Simulation summary

- Σ3 (111)[1$\bar{1}$0] symmetric tilt CSL boundary in CsCl-type IrAl with Ir substituted by W, areal solute density 1/0.62 nm⁻²: r2SCAN (remark: not checked against measurements) energy of the solute at its most stable segregation site minus that on a substitutional site in bulk IrAl 0.37 eV